Simulation summary

ordered WS₁.₅Se₀.₅, atomically thin sheet, uniaxial strain of +1.5% parallel to the shortest primitive vector; PBE0@PBE; theoretical band gap: 3.0 eV